Simulation summary

We ran DFT-r2SCAN on hexagonal Bi2InHf4N2 in P63/mmc, hexagonal and found that its mass per unit volume is 12.08 g/cc, its energy relative to the most stable decomposition products is 35 meV/atom, its cohesion energy is 5.62 eV per atom and its DOS at the Fermi level is 0.34 per eV per atom.

We ran DFT-r2SCAN on monoclinic CrScO4Cl in C2/m, monoclinic and found that its calculated electronic band gap is 1.51 eV.